DFT results

compound & symmetry & system & functional & average nearest-neighbor distance [Å] & shortest Ba nearest-neighbour distance [Å] & maximum distance from Ba to its first-shell neighbors [Å] \\
\hline
Ba$_{3}$HfTi$_{2}$O$_{9}$ & Pmm2 & +2.4% biaxial strain in the (100) plane, other dimensions held & PBE & 2.142 & 2.831 & 3.123 \\